DFT results

compound; space group; case; theory; remark; result; expt.
MoSnS3Se; P3m1; -; rVV10; -; stiffness matrix element C44 10.65 GPa; -
Hg4SSe3; Pm; -; DFT (LDA); doubtful: it includes the strain energy of another functional's geometry; E_form -0.2 eV atom⁻¹; -
HfTiO4; R-3m; on the lattice of HfZrO4; DFT (r2SCAN); -; hole effective mass (harmonic mean over directions) 0.655 m0; -
PtPdSi2; P21/m; -; PET-OMat-S (machine-learned potential); -; B_0 157 GPa; -
SiSn; P6_3mc; -; MS2; -; calculated energy gap 0.6 eV; -
Si2GeSn; P-4m2; -1% biaxial strain in the (001) plane; PET-MAD-S 1.6 (machine-learned potential); without LO-TO splitting; maximum zone-center phonon frequency (no LO-TO splitting) 384 1/cm; -
cubic strontium titanate; Pm-3m; +2% biaxial strain in the (001) plane, other dimensions held; DFT (LDA); doubtful; hole effective mass (harmonic mean over directions) 1.175 m0; -
NbTiGe2; Pmmm; -; AM05; -; DOS near E_F (about ±0.4 eV) 0.579 states/eV per atom; -
MnPd2; Pnma; +1.5% uniaxial strain along [001], other dimensions held; DFT (PBEsol); -; "DOS near E_F (about ±0.4 eV) 0.551 states/eV per atom; largest on-site spin moment 3.796 Bohr magnetons; strain energy 2.624 meV per atom; uniaxial stress (tension positive) 4.046 GPa"; unstrained MnPd2 (orthorhombic, Pnma): ordered moment 4 μB (powder, for Mn, sample with 32 at% Mn, neutron diffraction)
SnSi4C5; R3m; -; TPSS; doubtful: the gap is so narrow that the bands may be inverted; hole effective mass (harmonic mean over directions) 0.577 m0; -
spinel magnesium orthosilicate; -; -; hybrid DFT (HSE06); -; calculated lowest direct bandgap 6.922 eV; Mg2SiO4 (forsterite, olivine, Pnma): band gap 8.8 eV (approximate)
Sc2MgO4; R3m; at 2.5 GPa; DFT (PBEsol); -; relative volume variation -1.635 %; -
Zn5S2Se2Te; I-4m2; -; DFT (LDA); -; E_form -0.7 eV atom⁻¹; -
wurtzite aluminum phosphide; P6_3mc; -; DFT (r2SCAN); -; B_0 90 GPa; AlP (F-43m): bulk modulus 95 GPa
TiNb; Cmmm; +1% biaxial strain in the (010) plane; DFT (PBEsol); -; "DOS near E_F (about ±0.2 eV) 1.750 states/eV per atom; average v_F 3.531 10⁵ m/s; strain energy 1.707 meV per atom; average in-plane stress (σ_xx + σ_yy)/2 (tensile > 0) 1.698 GPa"; -
NbMoN2Br2; P-6m2; -; DFT (LDA); doubtful: it includes the strain energy of another functional's geometry; E_form -0.3 eV atom⁻¹; -